First-principles data

[r2SCAN] RbCdSbBr3Cl3 in P1, uniaxial [100] strain of -1.6%: static dielectric constant ε0 = 12.0
[PBEsol] MgCu2SiS4 in Pmn21, +1.5% biaxial strain in the (001) plane, other dimensions held: static dielectric constant ε0 = 9.1